At the r2SCAN meta-GGA level, amorphous indium gallium zinc oxide (In:Ga:Zn = 5:1:3 in atomic ratio) with interstitial hydrogen (charge -1, with H bonded to In at 1.96 Å, In at 1.96 Å, and 2.57 Å from the nearest O) (remark: a learned potential made the glass; this method's wavenumbers just missed their lab check) shows a highest-frequency H vibrational mode (harmonic) of 1378 cm-1 and a Bader net charge on hydrogen of -0.49 e.

At the r2SCAN meta-GGA level, interstitial hydrogen in amorphous indium tungsten oxide (In:W = 14:1) (charge -1, with H bonded to In at 1.83 Å, In at 1.83 Å, In at 2.38 Å, and 2.38 Å from the nearest O) (remark: a learned potential made the glass; this method's wavenumbers just missed their lab check) shows a highest-frequency H vibrational mode (harmonic) of 1800 cm-1 and a Bader net charge on hydrogen of -0.44 e.

At the r2SCAN meta-GGA level, an H-occupied O vacancy in amorphous In-Zn oxide with In:Zn = 2:1 (charge -1, with H bonded to Zn at 1.56 Å, In at 1.99 Å, In at 2.36 Å, and 2.53 Å from the nearest O) (remark: a learned potential made the glass; this method's wavenumbers just missed their lab check) shows a highest-frequency H vibrational mode (harmonic) of 1747 cm-1 and a Bader net charge on hydrogen of -0.43 e.

At the r2SCAN meta-GGA level, an O vacancy holding one H in amorphous In-Ga-Zn oxide (In:Ga:Zn = 3:1:2) (charge -1, with H bonded to In at 1.98 Å, In at 2.08 Å, and 2.53 Å from the nearest O) (remark: a learned potential made the glass; this method's wavenumbers just missed their lab check) shows a highest-frequency H vibrational mode (harmonic) of 1110 cm-1 and a Bader net charge on hydrogen of -0.49 e.

According to r2SCAN meta-GGA, an O vacancy occupied by a single H atom in a-Ga$_2$O$_3$ (charge -1, with H bonded to Ga at 1.59 Å, Ga at 2.01 Å, and 2.35 Å from the nearest O) (remark: a learned potential made the glass; this method's wavenumbers just missed their lab check) has a highest-frequency H vibrational mode (harmonic) of 1827 cm-1 and a Bader net charge on hydrogen of -0.46 e.

According to r2SCAN meta-GGA, an O vacancy holding one H in amorphous In-Ga oxide (In:Ga = 1:2) (charge -1, with H bonded to Ga at 1.52 Å, and 2.35 Å from the nearest O) (remark: a learned potential made the glass; this method's wavenumbers just missed their lab check) has a highest-frequency H vibrational mode (harmonic) of 2089 cm-1 and a Bader net charge on hydrogen of -0.36 e.

According to r2SCAN meta-GGA, an O vacancy holding one H in amorphous In-Ga-Zn oxide (In:Ga:Zn = 1:4:1) (charge -1, with H bonded to Ga at 1.58 Å, Ga at 1.92 Å, and 2.30 Å from the nearest O) (remark: a learned potential made the glass; this method's wavenumbers just missed their lab check) has a highest-frequency H vibrational mode (harmonic) of 1828 cm-1 and a Bader net charge on hydrogen of -0.42 e.

At the r2SCAN meta-GGA level, an O vacancy holding one H in amorphous InGaZnO4 of low density (5.24 g/cm³) (charge +1, with H bonded to Zn at 1.85 Å, In at 1.86 Å, and 2.73 Å from the nearest O) (remark: a learned potential made the glass; this method's wavenumbers just missed their lab check) shows a highest-frequency H vibrational mode (harmonic) of 1350 cm-1 and a Bader net charge on hydrogen of -0.41 e.

According to r2SCAN meta-GGA, an O vacancy holding one H in amorphous In-Ga-Zn oxide (In:Ga:Zn = 3:2:1) (charge -1, with H bonded to In at 1.79 Å, and 2.65 Å from the nearest O) (remark: a learned potential made the glass; this method's wavenumbers just missed their lab check) has a highest-frequency H vibrational mode (harmonic) of 1451 cm-1 and a Bader net charge on hydrogen of -0.42 e.

At the r2SCAN meta-GGA level, H_O (one H on an O site) in amorphous In-Ga-Zn oxide with In:Ga:Zn = 2:3:1 (charge -1, with H bonded to Ga at 1.69 Å, Ga at 1.80 Å, and 2.36 Å from the nearest O) (remark: a learned potential made the glass; this method's wavenumbers just missed their lab check) shows a highest-frequency H vibrational mode (harmonic) of 1624 cm-1 and a Bader net charge on hydrogen of -0.49 e.

According to r2SCAN meta-GGA, H_O (one H on an O site) in amorphous In-Ga-Zn oxide with In:Ga:Zn = 10:1:1 (charge -1, with H bonded to Zn at 1.54 Å, Ga at 1.83 Å, and 2.22 Å from the nearest O) (remark: a learned potential made the glass; this method's wavenumbers just missed their lab check) has a highest-frequency H vibrational mode (harmonic) of 1958 cm-1 and a Bader net charge on hydrogen of -0.42 e.

According to r2SCAN meta-GGA, interstitial hydrogen in amorphous gallium zinc oxide (Ga:Zn = 2:1) (charge -1, with H bonded to Ga at 1.56 Å, and 2.58 Å from the nearest O) (remark: a learned potential made the glass; this method's wavenumbers just missed their lab check) has a highest-frequency H vibrational mode (harmonic) of 1931 cm-1 and a Bader net charge on hydrogen of -0.40 e.

At the r2SCAN meta-GGA level, amorphous indium gallium zinc oxide (In:Ga:Zn = 2:1:3 in atomic ratio) with interstitial hydrogen (charge -1, with H bonded to Ga at 1.55 Å, Zn at 1.89 Å, and 2.47 Å from the nearest O) (remark: a learned potential made the glass; this method's wavenumbers just missed their lab check) shows a highest-frequency H vibrational mode (harmonic) of 1976 cm-1 and a Bader net charge on hydrogen of -0.39 e.

According to r2SCAN meta-GGA, amorphous indium gallium zinc oxide (In:Ga:Zn = 1:3:6 in atomic ratio) with interstitial hydrogen (charge -1, with H bonded to Ga at 1.57 Å, Ga at 1.78 Å, and 2.45 Å from the nearest O) (remark: a learned potential made the glass; this method's wavenumbers just missed their lab check) has a highest-frequency H vibrational mode (harmonic) of 2029 cm-1 and a Bader net charge on hydrogen of -0.45 e.

At the r2SCAN meta-GGA level, an O vacancy holding one H in amorphous In-Zn oxide (In:Zn = 5:1) (charge +1, with H bonded to In at 1.88 Å, In at 1.94 Å, and 2.64 Å from the nearest O) (remark: a learned potential made the glass; this method's wavenumbers just missed their lab check) shows a highest-frequency H vibrational mode (harmonic) of 1528 cm-1 and a Bader net charge on hydrogen of -0.48 e.

According to r2SCAN meta-GGA, H_O (one H on an O site) in amorphous In-Ga-Zn oxide with In:Ga:Zn = 1:3:2 (charge -1, with H bonded to Ga at 1.53 Å, and 2.35 Å from the nearest O) (remark: a learned potential made the glass; this method's wavenumbers just missed their lab check) has a highest-frequency H vibrational mode (harmonic) of 2038 cm-1 and a Bader net charge on hydrogen of -0.36 e.

According to r2SCAN meta-GGA, interstitial H in amorphous In-Zn oxide (In:Zn = 1:5) (charge -1, with H bonded to Zn at 1.63 Å, In at 1.88 Å, Zn at 2.18 Å, and 2.56 Å from the nearest O) (remark: a learned potential made the glass; this method's wavenumbers just missed their lab check) has a highest-frequency H vibrational mode (harmonic) of 1748 cm-1 and a Bader net charge on hydrogen of -0.45 e.

According to r2SCAN meta-GGA, an O vacancy holding one H in amorphous In-Ga-Zn oxide (In:Ga:Zn = 1:2:1) (charge +1, with H bonded to Ga at 1.66 Å, In at 1.93 Å, and 2.51 Å from the nearest O) (remark: a learned potential made the glass; this method's wavenumbers just missed their lab check) has a highest-frequency H vibrational mode (harmonic) of 1537 cm-1 and a Bader net charge on hydrogen of -0.42 e.

At the r2SCAN meta-GGA level, an O vacancy holding one H in amorphous In-Ga-Zn oxide (In:Ga:Zn = 1:1:2) (charge +1, with H bonded to Zn at 1.67 Å, Zn at 1.70 Å, and 2.74 Å from the nearest O) (remark: a learned potential made the glass; this method's wavenumbers just missed their lab check) shows a highest-frequency H vibrational mode (harmonic) of 1413 cm-1 and a Bader net charge on hydrogen of -0.42 e.

At the r2SCAN meta-GGA level, H_O (one H on an O site) in amorphous In-Ga-Zn oxide with In:Ga:Zn = 4:2:3 (charge -1, with H bonded to Ga at 1.56 Å, and 2.94 Å from the nearest O) (remark: a learned potential made the glass; this method's wavenumbers just missed their lab check) shows a highest-frequency H vibrational mode (harmonic) of 1878 cm-1 and a Bader net charge on hydrogen of -0.40 e.

At the r2SCAN meta-GGA level, an H-occupied O vacancy in amorphous In-Ga oxide with In:Ga = 1:5 (charge -1, with H bonded to Ga at 1.61 Å, Ga at 2.03 Å, and 2.56 Å from the nearest O) (remark: a learned potential made the glass; this method's wavenumbers just missed their lab check) shows a highest-frequency H vibrational mode (harmonic) of 1754 cm-1 and a Bader net charge on hydrogen of -0.47 e.

According to r2SCAN meta-GGA, an O vacancy holding one H in amorphous In-Sn-Zn oxide (In:Sn:Zn = 1:1:1) (charge -1, with H bonded to In at 1.79 Å, Zn at 2.12 Å, In at 2.31 Å, and 2.41 Å from the nearest O) (remark: a learned potential made the glass; this method's wavenumbers just missed their lab check) has a highest-frequency H vibrational mode (harmonic) of 1591 cm-1 and a Bader net charge on hydrogen of -0.43 e.

According to r2SCAN meta-GGA, an O vacancy holding one H in amorphous Ga-Zn oxide (Ga:Zn = 1:5) (charge +1, with H bonded to Zn at 1.66 Å, Zn at 1.67 Å, and 2.71 Å from the nearest O) (remark: a learned potential made the glass; this method's wavenumbers just missed their lab check) has a highest-frequency H vibrational mode (harmonic) of 1632 cm-1 and a Bader net charge on hydrogen of -0.44 e.

According to r2SCAN meta-GGA, interstitial hydrogen in amorphous indium gallium oxide (In:Ga = 1:1) (charge -1, with H bonded to Ga at 1.71 Å, In at 1.85 Å, and 2.55 Å from the nearest O) (remark: a learned potential made the glass; this method's wavenumbers just missed their lab check) has a highest-frequency H vibrational mode (harmonic) of 1605 cm-1 and a Bader net charge on hydrogen of -0.43 e.

According to r2SCAN meta-GGA, an H-occupied O vacancy in amorphous Ga-Zn oxide with Ga:Zn = 1:1 (charge -1, with H bonded to Ga at 1.66 Å, Zn at 1.84 Å, and 2.47 Å from the nearest O) (remark: a learned potential made the glass; this method's wavenumbers just missed their lab check) has a highest-frequency H vibrational mode (harmonic) of 1524 cm-1 and a Bader net charge on hydrogen of -0.47 e.

According to r2SCAN meta-GGA, an H-occupied O vacancy in amorphous Sn-Zn oxide with Sn:Zn = 1:2 (charge -1, with H bonded to Zn at 1.76 Å, Sn at 1.79 Å, and 2.56 Å from the nearest O) (remark: a learned potential made the glass; this method's wavenumbers just missed their lab check) has a highest-frequency H vibrational mode (harmonic) of 1752 cm-1 and a Bader net charge on hydrogen of -0.46 e.

According to r2SCAN meta-GGA, an H-occupied O vacancy in amorphous In-Ga oxide with In:Ga = 2:1 (charge +1, with H bonded to In at 1.77 Å, In at 1.97 Å, and 2.50 Å from the nearest O) (remark: a learned potential made the glass; this method's wavenumbers just missed their lab check) has a highest-frequency H vibrational mode (harmonic) of 1656 cm-1 and a Bader net charge on hydrogen of -0.39 e.

According to r2SCAN meta-GGA, interstitial hydrogen in amorphous indium zinc oxide (In:Zn = 1:3) (charge -1, with H bonded to Zn at 1.61 Å, Zn at 1.86 Å, and 2.61 Å from the nearest O) (remark: a learned potential made the glass; this method's wavenumbers just missed their lab check) has a highest-frequency H vibrational mode (harmonic) of 1571 cm-1 and a Bader net charge on hydrogen of -0.43 e.

At the r2SCAN meta-GGA level, an H-occupied O vacancy in amorphous In-Si oxide with In:Si = 14:1 (charge +1, with H bonded to In at 2.05 Å, In at 2.12 Å, and 2.68 Å from the nearest O) (remark: a learned potential made the glass; this method's wavenumbers just missed their lab check) shows a highest-frequency H vibrational mode (harmonic) of 916 cm-1 and a Bader net charge on hydrogen of -0.49 e.

At the r2SCAN meta-GGA level, an O vacancy holding one H in amorphous In-Ga oxide (In:Ga = 3:1) (charge +1, with H bonded to In at 1.96 Å, In at 2.05 Å, In at 2.25 Å, and 2.69 Å from the nearest O) (remark: a learned potential made the glass; this method's wavenumbers just missed their lab check) shows a highest-frequency H vibrational mode (harmonic) of 1123 cm-1 and a Bader net charge on hydrogen of -0.48 e.

According to r2SCAN meta-GGA, amorphous indium gallium zinc oxide (In:Ga:Zn = 4:1:1 in atomic ratio) with interstitial hydrogen (charge -1, with H bonded to Zn at 1.61 Å, In at 1.82 Å, and 2.25 Å from the nearest O) (remark: a learned potential made the glass; this method's wavenumbers just missed their lab check) has a highest-frequency H vibrational mode (harmonic) of 1711 cm-1 and a Bader net charge on hydrogen of -0.36 e.

According to r2SCAN meta-GGA, H_O (one H on an O site) in amorphous In-Ga-Zn oxide with In:Ga:Zn = 2:1:1 (charge +1, with H bonded to Zn at 1.74 Å, In at 1.94 Å, In at 2.41 Å, and 2.76 Å from the nearest O) (remark: a learned potential made the glass; this method's wavenumbers just missed their lab check) has a highest-frequency H vibrational mode (harmonic) of 1305 cm-1 and a Bader net charge on hydrogen of -0.49 e.